Q: What does DFT (PBEsol) give for Hf2C in Fd-3m?
A: The density of states within about 0.4 eV of the Fermi level is 0.375 states/eV per atom.